Simulation summary

formula	symmetry	system	theory	remark	result
monoclinic Ga3BN3P	No. 8	under 3 GPa pressure	r2SCAN	-	length of lattice vector a 11.83 angstrom; unit-cell edge length b 3.181 angstrom; unit cell dimension c 5.572 angstrom; crystallographic density Dx 5.225 g/cm³; avg. NN distance rNN 1.821 angstrom; minimum first-shell distance around P 1.929 angstrom
monoclinic CuBi2O6	No. 5	-	r2SCAN	-	average volume per atom 12.9 Å^3/atom
orthorhombic InGa3PSb3	No. 38	-	PET-MAD-S 1.6 (machine-learned potential)	without LO-TO splitting	ω_max(Γ) 308 1/cm
monoclinic K2Al2S3Te	No. 5	in the Ag2Al2S3Te lattice	PBEsol+D3(BJ)	-	direction-averaged hole mass mh (harmonic mean) 0.872 mₑ